Calculated properties

SCAN gives the Cl_{C} defect (next to 6 Hf) in Hf3TaC4 (hafnium tantalum carbide) in R-3m (1 out of 16) a density of states within about 0.4 eV of the Fermi energy of 0.230 states/eV per atom.
PBEsol gives Bi substituting for Si in MoSiC2 in R3m (1 in 7) (remark: doubtful: the average over energy may be far from the value at the Fermi level itself, and can even change the other way) a density of states within about 0.4 eV of the Fermi energy of 0.489 states/eV per atom.
PBE+D3(BJ) predicts that C2Si3 in Cm has a density of states within about 0.4 eV of the Fermi energy of 0.112 states/eV per atom.
vdW-DF-C09 predicts that NbTaO3Se in P31m has a density of states within about 0.4 eV of the Fermi energy of 0.659 states/eV per atom.